DFT results

[DFT (r2SCAN)] Ga2Zn2S5 [P1]: E_form = -0.88 eV/atom
[r2SCAN+U] orthorhombic perovskite VCaO3: E_form = -2.94 eV/atom
[r2SCAN+U] MnNiMgO4 [Imma]: E_form = -2.05 eV/atom
[hybrid DFT (HSE06)] Nb3AuY12O28 [P2]: E_form = -3.23 eV/atom
[r2SCAN+rVV10] CaSr2F6 [Immm]: E_form = -4.27 eV/atom
[DFT (r2SCAN)] MnAlB4 [Pbam]: E_form = -0.07 eV/atom
[SCAN] PaLuO4 [C2/m]: E_form = -3.94 eV/atom
[DFT-PBEsol] Ac2GaAlO6 [Fm-3m]: E_form = -3.07 eV/atom
[r2SCAN+rVV10] Sn3InNaSe2S6 [P-3m1]: E_form = -0.67 eV/atom
[DFT (r2SCAN)] ScY3O6 [R3]: E_form = -3.81 eV/atom
[DFT-PBEsol] Pt5AlSi [P4/mmm]: E_form = -0.72 eV/atom
[DFT (r2SCAN)] V2PaGe2C [P4/mmm]: E_form = -0.57 eV/atom
[DFT (r2SCAN)] ZrSc3As4 [P4/mmm]: E_form = -1.53 eV/atom
[r2SCAN+rVV10] smithsonite (ZnCO3) [R-3c]: E_form = -1.62 eV/atom; vs experiment: formation enthalpy -812.78 kJ/mol (298.15 K)
[DFT (r2SCAN)] Ti13Lu3C8 [R-3m]: E_form = -0.63 eV/atom
[r2SCAN+rVV10] KNO3 [R-3m]: E_form = -1.06 eV/atom; vs experiment: KNO3 (Pnma): formation enthalpy -495 kJ/mol (298 K)